Computed values

CuHgMn2O6 (C2/m, monoclinic)
functional: Boltzmann equation in r2SCAN+U
coherence fraction κC/κL at 300 K (r2SCAN+U, BTE): 0.74 %
average frequency-normalised phonon broadening at 300 K at the r2SCAN+U level: 1.0 %